Calculations on a (101) slab of tetragonal TiNb4Ge3 [I4/mcm] (4.5 Å thick film) with HSE06 yield a calculated VBM–CBM gap of 0.00 eV.
With MACE-MPA-0 (machine-learned potential), we obtain for cubic RhCoZnSn [F-43m] a compression modulus of 159 GPa.